Crystal & Symmetry & Functional & Result \\
\hline
YNi12B6 & R-3m, no. 166 & DFT (r2SCAN) & imaginary part of the dielectric constant due to interband transitions at 0.5 eV 88; imaginary part of the dielectric constant due to interband transitions at 0.75 eV 60; imaginary part of the dielectric constant due to interband transitions at 1 eV 38; imaginary part of the dielectric constant due to interband transitions at 1.25 eV 29; imaginary part of the dielectric constant due to interband transitions at 1.5 eV 24; imaginary part of the dielectric constant due to interband transitions at 2 eV 16 \\
Sc6Cu5Al & Cmmm & DFT (r2SCAN) & imaginary part of the dielectric constant due to interband transitions at 3 eV 9.4; imaginary part of the dielectric constant due to interband transitions at 5 eV 9.6 \\
Ta2Co3Rh3 & Pmmm, no. 47 & DFT (r2SCAN) & imaginary part of the dielectric constant due to interband transitions at 3 eV 32; imaginary part of the dielectric constant due to interband transitions at 5 eV 10 \\
Sr2CaAu4Zn3 & P-4m2 & DFT (r2SCAN) & imaginary part of the dielectric constant due to interband transitions at 0.5 eV 103; imaginary part of the dielectric constant due to interband transitions at 0.75 eV 57; imaginary part of the dielectric constant due to interband transitions at 1 eV 33; imaginary part of the dielectric constant due to interband transitions at 1.25 eV 29; imaginary part of the dielectric constant due to interband transitions at 1.5 eV 20; imaginary part of the dielectric constant due to interband transitions at 2 eV 13 \\
YCu4Al8Si & I4/mmm & DFT (r2SCAN) & imaginary part of the dielectric constant due to interband transitions at 0.5 eV 71; imaginary part of the dielectric constant due to interband transitions at 0.75 eV 45; imaginary part of the dielectric constant due to interband transitions at 1 eV 32; imaginary part of the dielectric constant due to interband transitions at 1.25 eV 19; imaginary part of the dielectric constant due to interband transitions at 1.5 eV 15; imaginary part of the dielectric constant due to interband transitions at 2 eV 16 \\
La2MgIr4P3 & P-4m2 & DFT (r2SCAN) & imaginary part of the dielectric constant due to interband transitions at 3 eV 16; imaginary part of the dielectric constant due to interband transitions at 5 eV 9.1 \\
La5Zn2In5 & C2/m, no. 12 & DFT (r2SCAN) & imaginary part of the dielectric constant due to interband transitions at 3 eV 12; imaginary part of the dielectric constant due to interband transitions at 5 eV 6.2 \\
Sc5HfP6 & C2/m, no. 12 & DFT (r2SCAN) & imaginary part of the dielectric constant due to interband transitions at 0.5 eV 1.2; imaginary part of the dielectric constant due to interband transitions at 0.75 eV 3.1; imaginary part of the dielectric constant due to interband transitions at 1 eV 6.5; imaginary part of the dielectric constant due to interband transitions at 1.25 eV 9.6; imaginary part of the dielectric constant due to interband transitions at 1.5 eV 9.6; imaginary part of the dielectric constant due to interband transitions at 2 eV 12 \\
Pd6Cu2Au & Fmmm & DFT (r2SCAN) & imaginary part of the dielectric constant due to interband transitions at 0.5 eV 59; imaginary part of the dielectric constant due to interband transitions at 0.75 eV 50; imaginary part of the dielectric constant due to interband transitions at 1 eV 40; imaginary part of the dielectric constant due to interband transitions at 1.25 eV 31; imaginary part of the dielectric constant due to interband transitions at 1.5 eV 24; imaginary part of the dielectric constant due to interband transitions at 2 eV 17 \\
Ca2MgIr3Ge4 & P-4m2, no. 115 & DFT (r2SCAN) & imaginary part of the dielectric constant due to interband transitions at 0.5 eV 79; imaginary part of the dielectric constant due to interband transitions at 0.75 eV 62; imaginary part of the dielectric constant due to interband transitions at 1 eV 40; imaginary part of the dielectric constant due to interband transitions at 1.25 eV 29; imaginary part of the dielectric constant due to interband transitions at 1.5 eV 20; imaginary part of the dielectric constant due to interband transitions at 2 eV 8.8 \\
LiCa2Al & Fm-3m, no. 225 & DFT (r2SCAN) & imaginary part of the dielectric constant due to interband transitions at 0.5 eV 58; imaginary part of the dielectric constant due to interband transitions at 0.75 eV 54; imaginary part of the dielectric constant due to interband transitions at 1 eV 28; imaginary part of the dielectric constant due to interband transitions at 1.25 eV 13; imaginary part of the dielectric constant due to interband transitions at 1.5 eV 11; imaginary part of the dielectric constant due to interband transitions at 2 eV 9.2 \\
TiPdPt14 & P4/mmm & DFT (r2SCAN) & imaginary part of the dielectric constant due to interband transitions at 0.5 eV 175; imaginary part of the dielectric constant due to interband transitions at 0.75 eV 101; imaginary part of the dielectric constant due to interband transitions at 1 eV 58; imaginary part of the dielectric constant due to interband transitions at 1.25 eV 42; imaginary part of the dielectric constant due to interband transitions at 1.5 eV 41; imaginary part of the dielectric constant due to interband transitions at 2 eV 28 \\
CaPdAuSi2 & I-4m2, no. 119 & DFT (r2SCAN) & imaginary part of the dielectric constant due to interband transitions at 3 eV 9.7; imaginary part of the dielectric constant due to interband transitions at 5 eV 6.5 \\
Pd2Ag3Au2 & C2/m, no. 12 & DFT (r2SCAN) & imaginary part of the dielectric constant due to interband transitions at 3 eV 9.5; imaginary part of the dielectric constant due to interband transitions at 5 eV 4.5 \\
Pd6CuZn2 & P42/mnm & DFT (r2SCAN) & imaginary part of the dielectric constant due to interband transitions at 3 eV 11; imaginary part of the dielectric constant due to interband transitions at 5 eV 5.7 \\
Sc3Pd12Cu & P4/mmm, no. 123 & DFT (r2SCAN) & imaginary part of the dielectric constant due to interband transitions at 0.5 eV 49; imaginary part of the dielectric constant due to interband transitions at 0.75 eV 35; imaginary part of the dielectric constant due to interband transitions at 1 eV 22; imaginary part of the dielectric constant due to interband transitions at 1.25 eV 20; imaginary part of the dielectric constant due to interband transitions at 1.5 eV 16; imaginary part of the dielectric constant due to interband transitions at 2 eV 22 \\
LaPd2PtSi & I4mm, no. 107 & DFT (r2SCAN) & imaginary part of the dielectric constant due to interband transitions at 0.5 eV 67; imaginary part of the dielectric constant due to interband transitions at 0.75 eV 44; imaginary part of the dielectric constant due to interband transitions at 1 eV 35; imaginary part of the dielectric constant due to interband transitions at 1.25 eV 26; imaginary part of the dielectric constant due to interband transitions at 1.5 eV 19; imaginary part of the dielectric constant due to interband transitions at 2 eV 19 \\
HfSb & Cmcm & DFT (r2SCAN) & imaginary part of the dielectric constant due to interband transitions at 0.5 eV 32; imaginary part of the dielectric constant due to interband transitions at 0.75 eV 26; imaginary part of the dielectric constant due to interband transitions at 1 eV 23; imaginary part of the dielectric constant due to interband transitions at 1.25 eV 23; imaginary part of the dielectric constant due to interband transitions at 1.5 eV 22; imaginary part of the dielectric constant due to interband transitions at 2 eV 20 \\
ScNi6Ge4 & P-6m2 & DFT (r2SCAN) & imaginary part of the dielectric constant due to interband transitions at 0.5 eV 60; imaginary part of the dielectric constant due to interband transitions at 0.75 eV 47; imaginary part of the dielectric constant due to interband transitions at 1 eV 27; imaginary part of the dielectric constant due to interband transitions at 1.25 eV 26; imaginary part of the dielectric constant due to interband transitions at 1.5 eV 23; imaginary part of the dielectric constant due to interband transitions at 2 eV 21 \\
Ca2Ir4AlSi3 & P-4m2, no. 115 & DFT (r2SCAN) & imaginary part of the dielectric constant due to interband transitions at 3 eV 13; imaginary part of the dielectric constant due to interband transitions at 5 eV 5.8 \\
Sr2Au3ZnGe4 & P-4m2, no. 115 & DFT (r2SCAN) & imaginary part of the dielectric constant due to interband transitions at 3 eV 12; imaginary part of the dielectric constant due to interband transitions at 5 eV 6.8 \\
Ba2Mg3Al & R-3m, no. 166 & DFT (r2SCAN) & imaginary part of the dielectric constant due to interband transitions at 3 eV 9.9; imaginary part of the dielectric constant due to interband transitions at 5 eV 2.3 \\
Cu3Au-type MnPt3 & - & DFT (r2SCAN) & imaginary part of the dielectric constant due to interband transitions at 3 eV 22; imaginary part of the dielectric constant due to interband transitions at 5 eV 5.3 \\
Sr4Zn3Si & Pmm2, no. 25 & DFT (r2SCAN) & imaginary part of the dielectric constant due to interband transitions at 3 eV 5.7; imaginary part of the dielectric constant due to interband transitions at 5 eV 4.0 \\
CaRu2CP & Cmcm & DFT (r2SCAN) & imaginary part of the dielectric constant due to interband transitions at 0.5 eV 38; imaginary part of the dielectric constant due to interband transitions at 0.75 eV 32; imaginary part of the dielectric constant due to interband transitions at 1 eV 28; imaginary part of the dielectric constant due to interband transitions at 1.25 eV 21; imaginary part of the dielectric constant due to interband transitions at 1.5 eV 16; imaginary part of the dielectric constant due to interband transitions at 2 eV 14 \\
Mg3Pd3Ga2 & Cmcm, no. 63 & DFT (r2SCAN) & imaginary part of the dielectric constant due to interband transitions at 3 eV 9.3; imaginary part of the dielectric constant due to interband transitions at 5 eV 4.3 \\
ordered W0.5Mo0.5TeS & P-6m2, no. 187 & r²SCAN+rVV10 & imaginary part of the dielectric constant due to interband transitions at 0.5 eV 0.04; imaginary part of the dielectric constant due to interband transitions at 0.75 eV 0.04; imaginary part of the dielectric constant due to interband transitions at 1 eV 0.15; imaginary part of the dielectric constant due to interband transitions at 1.25 eV 5.2; imaginary part of the dielectric constant due to interband transitions at 1.5 eV 6.8; imaginary part of the dielectric constant due to interband transitions at 2 eV 11 \\
GeTe3 & Pmm2, no. 25 & r²SCAN+rVV10 & imaginary part of the dielectric constant due to interband transitions at 0.5 eV 43; imaginary part of the dielectric constant due to interband transitions at 0.75 eV 13; imaginary part of the dielectric constant due to interband transitions at 1 eV 9.9; imaginary part of the dielectric constant due to interband transitions at 1.25 eV 25; imaginary part of the dielectric constant due to interband transitions at 1.5 eV 26; imaginary part of the dielectric constant due to interband transitions at 2 eV 21 \\
La6FeSn2 & Fm-3m, no. 225 & DFT (r2SCAN) & imaginary part of the dielectric constant due to interband transitions at 0.5 eV 46; imaginary part of the dielectric constant due to interband transitions at 0.75 eV 48; imaginary part of the dielectric constant due to interband transitions at 1 eV 30; imaginary part of the dielectric constant due to interband transitions at 1.25 eV 29; imaginary part of the dielectric constant due to interband transitions at 1.5 eV 20; imaginary part of the dielectric constant due to interband transitions at 2 eV 17 \\
Fe2RhGe & F-43m & DFT (r2SCAN) & imaginary part of the dielectric constant due to interband transitions at 3 eV 16; imaginary part of the dielectric constant due to interband transitions at 5 eV 9.6 \\
La3Ga8 & Immm, no. 71 & DFT (r2SCAN) & imaginary part of the dielectric constant due to interband transitions at 0.5 eV 53; imaginary part of the dielectric constant due to interband transitions at 0.75 eV 46; imaginary part of the dielectric constant due to interband transitions at 1 eV 29; imaginary part of the dielectric constant due to interband transitions at 1.25 eV 30; imaginary part of the dielectric constant due to interband transitions at 1.5 eV 34; imaginary part of the dielectric constant due to interband transitions at 2 eV 25 \\
HfIr4Sn6 & I-42m, no. 121 & DFT (r2SCAN) & imaginary part of the dielectric constant due to interband transitions at 0.5 eV 51; imaginary part of the dielectric constant due to interband transitions at 0.75 eV 27; imaginary part of the dielectric constant due to interband transitions at 1 eV 16; imaginary part of the dielectric constant due to interband transitions at 1.25 eV 13; imaginary part of the dielectric constant due to interband transitions at 1.5 eV 12; imaginary part of the dielectric constant due to interband transitions at 2 eV 12 \\